Simulation summary

compound  space group  method  remark  result
Ag1 Hg3 Nb1 O12 Ti3  R3  r2SCANh  -  ε∞ 6.42; frequency of the lowest-lying optic mode at the zone centre 32 cm^-1; max. Gamma-point phonon frequency (incl. LO/TO splitting) 811 cm^-1
Ir1 Na1 Se2  P6_3/mmc  r2SCAN+rVV10  -  modulus of rigidity (G) 28 GPa; E-modulus 73 GPa
Ge5 O6  F-43m  r²SCAN  -  calculated smallest direct gap 3.59 eV
La3Al2I4  P21/m  r²SCAN  -  width of the energy window where the principal components of Re ε differ in sign 0.04 eV; CIELAB chroma 9; lightness index L* 56; color coordinate a* 9; b* color value (+ yellow, − blue) 3; plasma energy (minimum over polarisation directions) 0.12 eV
YSnGeSi6O  R-3m  r²SCAN  -  total magnetic moment per atom 0.0 μB per atom
Ca5 O13 V3  P6_3/m  r²SCAN  -  calculated bandgap energy 1.9 eV
LaFeGe2O7  P21/c  r2SCAN+U  -  maximum local moment m_max 3.90 μB; saturation magnetization 0.00 T; min(E_non-FM) − EFM -5 meV per magnetic atom
Ir1 O7 Sm3  P2_12_12_1  HSE06  4f levels left out  calculated bandgap energy 1.7 eV